| Compound | Symmetry | Case | Theory | Remark | Result |
|---|---|---|---|---|---|
| Ga2O3 (amorphous) | - | O atom (neighbours Ga at 1.85 Å (which has 4 O), Ga at 1.97 Å (5 O), Ga at 2.13 Å (6 O)), quenched sample no. 3, free of defects, convolved with a 1 eV broadening function, energies calibrated on the observed peak of ZnO | r2SCAN with half a core hole | not checked against measurements; a learned potential made the glass | peak cross-section of the O K-edge absorption (1st of 3 peaks) 1.37 Mb; peak cross-section of the O K-edge absorption (2nd of 3 peaks) 1.05 Mb; peak cross-section of the O K-edge absorption (3rd of 3 peaks) 0.86 Mb |
| loss of one H atom from adsorbed CH2C(O)CHCO to the Co(0001) surface, leaving CHC(O)CHCO* and H* | - | - | RPBE//rev-vdW-DF2 | - | activation barrier from the adsorbed reactant 0.96 eV |
| rearranged form of amorphous SiO2 with F | - | one impact of a neutral 25 eV H atom, incident along the normal, aimed at a point 0.1 Å from the highest Si atom, on a line that passes 0.89 Å from F 0.8 Å above the top and 0.10 Å from Si 0.4 Å below the top, slab at 0 K, depths below the host's highest atom, negative above it | r2SCAN molecular dynamics | one trajectory, not a mean; a learned potential made the glass | gain in potential energy (at 5.6 fs) 18.68 eV; gain in potential energy (at 6.4 fs) 6.55 eV; gain in potential energy (at 7.4 fs) 1.40 eV; gain in potential energy (at 8.4 fs) 0.65 eV; gain in potential energy (at 9.3 fs) 0.63 eV; gain in potential energy (at 10.3 fs) 0.83 eV |
| free-standing wurtzite (P6_3mc) AlN(0001) slab with 6 cation layers | - | nothing adsorbed on either face | LDA on r2SCAN+rVV10 geometries | not checked against measurements; unsure, as the film's gap is nearly or fully closed in r2SCAN+rVV10; includes the effect of the field from its faces' net charge; it may have no barrier to the lower form; only metastable | excess energy per surface area (mean of both faces, relative to the crystal) 3.711 J/m²; energy relative to the bulk wurtzite (P63mc) phase 643.2 meV per cation |
| Ti5P3 | Pnma | - | optB88-vdW//rev-vdW-DF2 | not checked against measurements | harmonic free energy of formation at 200 °C (from solid Ti and black phosphorus) -1.117 eV/atom; harmonic free energy of formation at 300 °C (from solid Ti and black phosphorus) -1.112 eV/atom; harmonic free energy of formation at 400 °C (from solid Ti and black phosphorus) -1.107 eV/atom |
| rocksalt magnesium monoxide | - | substitutional C impurity at the O site, 0 charge state, S = 1, nearly D3d | DFT-HSE06 | - | net spin on all the C atoms 1.44 electrons; net spin on all the Mg atoms 0.27 electrons; net spin on all the O atoms 0.29 electrons |
| gas-phase reaction Mg(EtCp)2 + NH3 → Mg(EtCp)(NH2) + EtCpH | - | - | CCSD(T)//PBE0-D3(BJ) | not checked against measurements; the saddle lies below the separated products; the barrier from the reactants' complex may be much higher | activation enthalpy at 298 K (one step, from separated reactants) 71.5 kJ/mol |
| substrate-free alpha-Al2O3 film (R-3c corundum) with (10-10) orientation and 4 layers of cations | - | indices defined for lattice constants 4.8, 4.8, 13.0 Å, nothing adsorbed | r2SCAN+rVV10 | this method missed its lab check; the film left that phase as it relaxed, and what it became depends on the search | change from the bulk in the spacing between cation layers 1 and 2 (counted from the surface, mean of both faces) -3.9 %; change from the bulk in the spacing between cation layers 2 and 3 (counted from the surface, mean of both faces) 23.9 % |
| Al | Fm-3m | Mo on Al's site at the 1/2⟨110⟩ edge dislocation, Burgers vector 1/2⟨110⟩, line along ⟨112⟩, glide plane (111), one defect per 9.8 Å of line | DFT-PBEsol | - | distance from Mo to its nearest atom (in the bulk) 2.77 Å; Löwdin charge of Mo (in the bulk) 0.13 e |
| HfO2 in the monoclinic P21/c phase with cation-site fractions of 6.25% Y and 3.12% Ti and a compensating O-site vacancy fraction of 1.56% | - | relaxed lattice parameters and positions (zero stress), one Hf29Y2TiO63 SQS, no configurational averaging | r2SCAN+rVV10 | - | mean Bader charge of Y 2.24 e; mean Bader charge of Hf 2.72 e; mean Bader charge of Ti 2.31 e; mean Bader charge of O -1.36 e |
| amorphous mixed oxide of indium, gallium and zinc in the atomic proportions 1:3:6 | - | O atom (neighbours Zn at 1.90 Å (which has 5 O), Zn at 1.91 Å (4 O), Zn at 1.97 Å (4 O), Zn at 2.02 Å (4 O)), defect-free melt-quenched model 4, after rearrangement to a lower-energy configuration, 1 eV broadening, energies calibrated against the measured peak of ZnO | LAK with a full core hole on r2SCAN geometries | not checked against measurements; a learned potential made the glass | peak cross-section of the O K-edge absorption (1st of 4 peaks) 0.97 Mb; peak cross-section of the O K-edge absorption (2nd of 4 peaks) 1.08 Mb; peak cross-section of the O K-edge absorption (3rd of 4 peaks) 0.70 Mb; peak cross-section of the O K-edge absorption (4th of 4 peaks) 0.48 Mb |
| hydroxyl-covered monoclinic HfO2(-111) with OH densities of 2.3 nm⁻² (terminal) and 2.3 nm⁻² (bridging) | - | surface Hf atom (bonded to 6 O, and to Cl of the adsorbate; 1.8 Å below the adsorbate-free surface's top heavy atom; one of 2 alike) beside intact adsorbed SiCl4, θ = 0.76 nm⁻² | PBEsol ΔSCF on r2SCAN+rVV10 geometries | its lab check passed, but had no case like this; its calibration, in a metal, may not carry over; at best metastable, as a reacted form is lower; less sure for a transition metal in a compound | core-level Hf 4f7/2 binding energy (from the vacuum level of the adsorbate-free surface, calibrated to one measured line) 21.02 eV |
| 4H-carborundum | P63mc, No. 186 | C-H pair (C_i–H_i), 4H host, defect with charge 0 and Cs point-group symmetry | DFT-r2SCAN | - | bond length C-H (at the defect) 1.095 Å; net spin moment 1 μB |
| a-InGaZnO4 at a low density of 5.53 g/cm³ | - | O atom (neighbours Ga at 1.83 Å (which has 4 O), In at 2.13 Å (5 O), In at 2.13 Å (5 O)), pristine, quenched model 4 | HSE06 ΔSCF on r2SCAN geometries | not checked against measurements; a learned potential made the glass | core-level O 1s binding-energy shift (relative to its element's mean in the defect-free film) -0.35 eV |
| the reaction SiCl2OC(CH3)(CHC(CH3)(O))* → SiClOC(CH3)(CHC(CH3)(O))* + Cl* on Si-terminated NiSi2(111) | - | - | optB88-vdW//rev-vdW-DF2 | the same calculation in rev-vdW-DF2 missed its lab check | activation barrier from the adsorbed reactant 0.72 eV |
| WS2 (2H polytype, P63/mmc) containing 7.7×10²⁰ Br atoms per cm³ on 2.08% of its S lattice sites | - | bulk layered compound, periodic impurities in the neutral charge state, lattice vectors from r2SCAN+rVV10 before doping, SOC off | r2SCAN on r2SCAN+rVV10 geometries | not checked against measurements; its carriers are neither clearly free nor bound | shift on doping of the lowest level into which the conduction band edge splits -0.215 eV; spectral weight of the lowest level into which the conduction band edge splits 30 %; shift on doping of the second-lowest level into which the conduction band edge splits -0.095 eV; spectral weight of the second-lowest level into which the conduction band edge splits 13 %; shift on doping of the third-lowest level into which the conduction band edge splits -0.050 eV; spectral weight of the third-lowest level into which the conduction band edge splits 24 % |
| amorphous In-Ga-Zn oxide (In:Ga:Zn = 3:1:2) | - | O atom (bonded to 2 In and 2 Zn; 3.05 Å from the defect) at interstitial H (charge -1; as a hydroxyl; nearest metals Ga at 2.5 Å, In at 2.8 Å, Zn at 2.8 Å, Zn at 3.2 Å and Ga at 3.3 Å) | HSE06 on r2SCAN geometries | such values missed their lab check; a learned potential made the glass; it may ionize in a larger cell; metals trap two of the electrons, and in HSE06 such forms are almost never as stable as charge +1 | quadrupole coupling C_Q of ¹⁷O -2.27 MHz |
| gaseous Sn(NH2)2 | - | name: diamidotin | CCSD(T)//ωB97X-D3(BJ) | not checked against measurements | vertical ionization energy 8.92 eV; adiabatic ionization energy 8.53 eV; adiabatic electron affinity 0.11 eV; anion vertical detachment energy 0.57 eV |
| hexagonal molybdenum monophosphide | P-6m2, No. 187 | suspended (0001)-oriented film, 0.8 nm in thickness,, 5 atomic layers, Mo-terminated on both sides, ordered F adlayer of 5.5 atoms/nm² on the top surface, T = 300 K, transport along [11-20] | PBEsol on rescaled r2SCAN geometries | not checked against measurements; for the clean film: functionals differ widely on its moments | ratio to the clean film's ballistic conductance (along the same crystal direction) 0.660 |
| amorphous ternary oxide containing indium and zinc in a mole ratio of 1 to 3 | - | O atom (neighbours Zn at 1.89 Å (which has 4 O), Zn at 1.98 Å (5 O), In at 2.13 Å (6 O), In at 2.22 Å (4 O); 3.19 Å from the defect) at an O vacancy (charge 0; the missing O was bonded to 2 In and 2 Zn; nearest metals Zn at 1.5 Å, In at 1.9 Å, In at 2.4 Å, Zn at 2.6 Å and Zn at 3.0 Å) | r2SCAN with half a core hole | such values missed their lab check; a learned potential made the glass; it may ionize in a larger cell; includes a lasting rearrangement of the glass | shift of the onset of the O K-edge absorption (relative to the same atom without the defect) -0.43 eV; shift of the centroid of the O K-edge absorption (relative to the same atom without the defect) 0.00 eV |
| reaction Al(N(CH3)2)2(EtCp)* → Al(N(CH3)2)2* + (EtCp)* on Al/Ni-terminated NiAl(110) | - | - | harmonic transition-state theory on RPBE//rev-vdW-DF2 | an earlier saddle may be higher | log10 of the forward rate constant in s⁻¹ (200 °C) 7.2; log10 of the forward rate constant in s⁻¹ (300 °C) 8.4; log10 of the forward rate constant in s⁻¹ (400 °C) 9.3; log10 of the backward rate constant in s⁻¹ (300 °C, per site at unit coverages) 7.4; log10 of the reaction probability per collision from the gas (300 °C) -10.6 |
| amorphous In-Ga-Zn oxide (In:Ga:Zn = 5:1:3) | - | metal with a share of the trapped electrons at an O vacancy holding one H (charge -1; with two electrons trapped on metals) | r2SCAN ΔSCF | not checked against measurements; a learned potential made the glass; most sites may ionize in a larger cell; most sites are probably less stable than at charge +1 | scatter (1σ) of the core-level In 3d binding-energy shift (over 10 sites where that is In) 0.16 eV |
| clean (0001) surface of Ru | - | reaction Ru(dmbd)(CO)3 → Ru(dmbd)(CO)2* + CO* (dissociative adsorption; dmbd = 2,3-dimethylbutadiene), 1.01 nm² supercell | RPBE//r2SCAN+rVV10 | r2SCAN+rVV10 missed its lab check on barriers; a lower path may exist | activation barrier (from the adsorbed state) 0.09 eV; transition-state energy (relative to the separated reactants) -0.71 eV; reverse barrier 0.07 eV |
| substrate-free ZrO2 film 6 cation layers thick, cut parallel to the (010) plane of the antipolar Pbca crystal | - | Miller indices referred to a 10.1 × 5.3 × 5.1 Å cell, NH substituted for O, 2 per 51 Å² surface cell on each side | one-shot HSE06 on r2SCAN+rVV10 orbitals and geometries | not checked against measurements; sensitive to the arrangement of H; the k-mesh can miss a band edge | ionisation energy (mean of both faces) 7.06 eV; electron affinity (mean of both faces) 2.64 eV; calculated band gap (counting any surface states) 4.42 eV |
| surface reaction cyclo[C(CH2CH3)(SiCl3)CHCHCHCH]* → cyclo[C(CH2CH3)(SiCl2)CHCHCHCH]* + Cl* on a δ-Ni2Si(100) surface terminated by Ni (axes chosen so that b < a < c) | - | - | rev-vdW-DF2 | - | Si-Cl distance in the transition state (breaking bond) 2.12 Å; magnitude of the transition state's imaginary frequency (rigid slab) 86 cm-1; net Bader charge on the adsorbate in the transition state -0.30 e; zero-point correction to the forward barrier 0.00 eV |
| 6.25 cat.% La-doped tetragonal HfO2 (P42/nmc) with 1.56% compensating plus 3.12% uncompensated vacancies on the O sites | - | relaxed lattice parameters and positions (zero stress), one Hf30La2O61 SQS, no configurational averaging | DFT-HSE06 | not checked against measurements; the tetragonal cell is distorted, and is tetragonal only on average | shortest edge of the pseudocubic cell 5.118 Å; middle edge of the pseudocubic cell 5.118 Å; longest edge of the pseudocubic cell 5.158 Å |
| one Mg atom on free-standing monolayer h-BN with a single B vacancy whose 3 rim atoms are replaced by O | - | - | r2SCAN+rVV10 | not checked against measurements | barrier to pass through the sheet from where it lands 2.62 eV |
| amorphous ternary oxide containing indium and zinc in a mole ratio of 1 to 5 | - | 11 O atoms (those within 4 Å of the defect) at an O vacancy (charge 0; the missing O was bonded to 1 In and 3 Zn; nearest metals Zn at 1.6 Å, Zn at 1.7 Å, In at 2.2 Å, Zn at 2.6 Å and Zn at 3.1 Å) | DFT-r2SCAN | not checked against measurements; a learned potential made the glass | mean initial-state O 1s binding-energy shift (relative to the same atoms without the defect) 0.04 eV |
| gas-phase ligand-exchange reaction HfI4 + AlCl3 → HfClI3 + AlCl2I | - | - | collision-limit rate theory on PBE0-D3(BJ)//ωB97X-D3(BJ) | not checked against measurements; no saddle was found, and the real rate may be far lower | log10 of an upper bound on the rate constant in cm³ molecule⁻¹ s⁻¹ (100 °C, high-pressure limit) -9.7; log10 of an upper bound on the rate constant in cm³ molecule⁻¹ s⁻¹ (200 °C, high-pressure limit) -9.6; log10 of an upper bound on the rate constant in cm³ molecule⁻¹ s⁻¹ (300 °C, high-pressure limit) -9.6; log10 of an upper bound on the rate constant in cm³ molecule⁻¹ s⁻¹ (400 °C, high-pressure limit) -9.6 |
| ferroelectric Pca21-phase Hf0.5Zr0.5O2 with uncompensated V_O (1.56% of O sites) | - | fully relaxed (zero stress), one Hf16Zr16O63 SQS realization, single ferroelectric domain, Voigt axes 1 ∥ long lattice vector and 3 ∥ P counted from fluorite | DFT-PBEsol | not checked against measurements | elastic constant C44 86 GPa; elastic constant C55 89 GPa; elastic constant C66 128 GPa |
| aqueous cleavage of the Ge-F bond of Ge(OH)3-F by H2O2 (keeping its O-O bond) | - | plus 3 explicit H2O, etchant conc. 1 M, proceeding associatively | LC-ωPBE-D3(BJ)/SMD//B3LYP-D4 | this method missed its lab check; in ωB97M-V/SMD it lies below a neighboring minimum, so is no barrier from that side | Gibbs energy of the second transition state relative to the separated reactants (H transfer, 25 °C) 29.7 kJ/mol |
| reaction MoH2(cyclo[C(CH2CH2)CHCHCHCH])(EtCp)* → MoH2(EtCp)* + cyclo[C(CH2CH2)CHCHCHCH]* on Mo(110) | - | - | harmonic transition-state theory on RPBE//rev-vdW-DF2 | - | log10 of the forward rate constant in s⁻¹ (200 °C) 9.6; log10 of the forward rate constant in s⁻¹ (300 °C) 10.2; log10 of the forward rate constant in s⁻¹ (400 °C) 10.7; log10 of the backward rate constant in s⁻¹ (300 °C, per site at unit coverages) 4.3 |